bismuth orthovanadate (Cm, #8) was studied in DFT (r2SCAN), where its E_form equals -2.05 eV/atom. YSc2Ti3B12 (P6/mmm) was studied in DFT (PBEsol), where its line resistivity at 8 nm linewidth and 300 K (square cross-section) equals 16.9 uOhm cm. iridium tin antimonide (Ir₃Sn₂Sb) (P-62m, #189) was studied in DFT (r2SCAN), where its average volume per atom equals 20.0 Å3/atom. Within DFT (r2SCAN), MgNiAl2 (Cmcm) is found to have a rigidity modulus of 51 GPa and an E-modulus of 129 GPa. Within HSE06, on the structure from r2SCAN, gadolinium zirconium oxide (Gd₂ZrO₅) (Cmcm, #63) is found to have a high-frequency dielectric constant of 3.54. chalcopyrite magnesium silicon nitride was studied in r2SCANh, where its calculated band-gap energy equals 4.77 eV. In the lab, MgSiN2 (Pna21) shows a band gap of 5.6 eV (X-ray emission and absorption). lithium aluminum telluride (I-42d, #122) was studied in HSE06+D3, where its calculated band-gap energy equals 2.94 eV. Within phonons alone in r2SCAN, at 300 K, MgZr2H6 (R-3m) (spin-orbit: if heavy) is found to have a ρ_ph(300 K) from r2SCAN with any SOC correction of 14.44 uOhm cm and an electron λ_mfp (300 K, r2SCAN, any SOC correction applied) of 14.6 nm. calcium scandium aluminum silicide (CaScAlSi₂) (Pnma, #62) was studied in DFT (r2SCAN), where its r2SCAN resistivity of a square wire of width 8 nm at 300 K equals 57.4 uOhm cm. Within DFT (r2SCAN), vanadium oxide (V₇O₁₂) (R-3, #148) is found to have a maximum magnetic moment on an individual atom of 1.29 μ_B, a magnetisation μ_0M of 0.70 T, a magnitude of the spin polarization at the Fermi level of 100 % and an energy advantage of parallel spin alignment over the best alternative arrangement of 36 meV per magnetic atom. Within DFT (r2SCAN), monoclinic cobalt monogermanide (C2/m, #12) is found to have a calculated density of 8.43 g cm⁻³, an energy relative to competing phases of 58 meV per atom, a crystal binding energy relative to isolated atoms of 4.35 eV/atom and a N(E_F) of 0.48 per eV per atom. Experiment gives CoGe (C2/m) a density of 8.24 g/cm³ (Ni3Sn4 type, pycnometric). Within DFT (r2SCAN), the (10-12) facet of scandium tantalum boride (ScTaB₄) (P6/mmm, #191) is found to have a surface energy σ of 2.88 J/m^2. The (01-14) facet of indium aluminum bismuth antimonide (InAl₂BiSb₂) (P3m1, #156) was studied in r2SCAN+rVV10, where its surface energy σ equals 0.62 J/m^2. Within DFT (r2SCAN), the (311) surface of RhInP (F-43m) is found to have a surface energy σ of 0.17 J/m^2. lanthanum titanium oxide (LaTi₇O₁₂) (P1, #1) was studied in r2SCAN+U, where its incompressibility equals 192 GPa. Within HSE06 with spin-orbit coupling, silver bismuth titanium oxide (AgBiTi₂O₆) (R3, #146) is found to have a linear spin-splitting coefficient at the conduction band minimum (HSE06) of 0.48 eV Å, a HSE06 overall share of conduction-band-edge spins along a single axis of 50 %, a HSE06 lowest direct band gap minus fundamental band gap, both including spin–orbit coupling of 0.22 eV, an overall weight of one spin axis in the VB-edge spin texture with the HSE06 hybrid functional of 35 %, a HSE06 VBM valley splitting of 0.000 meV and a Rashba contribution to the spin texture at the conduction band edge (HSE06) of 39 %. Within DFT (r2SCAN), GaO (Pnnm) is found to have a r2SCAN-calculated ε_inf of 4.13. Within DFT (r2SCAN), rhenium iridium boride (Re₂IrB₆) (Cmcm, #63) is found to have an average volume per atom of 9.1 Å3/atom. Within AMSET without the carriers' screening of phonons (r2SCAN's bands fitted to HSE06's, with spin-orbit coupling), Bi2Nb3Te5 (I-43m) (temperature: 600, bands: hse06, carriers: holes, doping: 19) is found to have a p-type carrier mobility at 600 K computed with AMSET of 91 cm²/(V s), a μ_h (AMSET, 600 K, second-best axis) of 91 cm²/(V s), a polar optical phonon (POP) fraction of intrinsic hole scattering at 600 K of 93 %, a hole POP scattering rate at 600 K (undoped crystal) of 16.8 per ps, an AMSET-calculated mobility at 600 K for a hole concentration of 10¹⁹ cm⁻³ of 69 cm²/(V s) and a hole conductivity σ_p from AMSET (10¹⁹ holes/cm³, 600 K) of 111 S/cm. Lu₂Al₃C₃N (P6₃/mmc, #194) was studied in DFT (r2SCAN), where its calculated density equals 7.18 g cm⁻³, its energy relative to competing phases equals 1 meV per atom and its crystal binding energy relative to isolated atoms equals 6.05 eV/atom. Within r2SCAN+rVV10, harmonic, KBa₂SrPOTe (Imm2, #44) (element: Ba) is found to have a r2SCAN+vdW rms vibrational amplitude of Ba per Cartesian direction at 298 K of 0.152 Å. Within Meep, on r2SCAN+U with the gap of HSE06, lead magnesium molybdenum oxide (Pb₂MgMoO₆) (Pnma, #62) is found to have a wire-grid polarizer extinction ratio at 248 nm of 27.8 dB and a WGP transmission T (λ = 248 nm) of 47 %. Within r2SCAN+U, β′-molybdic oxide (P2₁/c, #14) is found to have a high-frequency dielectric constant of 5.43, a lowest optical phonon frequency of 41 1/cm, a top of the phonon spectrum at Γ with the LO–TO correction applied of 1029 1/cm, a maximum refractive index n over all polarization directions of 2.60 and a largest principal Born effective charge of Mo of 10.23 e. Measurements on MoO3 (Pnma) find an electronic permittivity of 5.7. Within hybrid DFT (HSE06), cadmium selenide (CdSe₂) (Pnnm, #58) is found to have a calculated band-gap energy of 0.84 eV.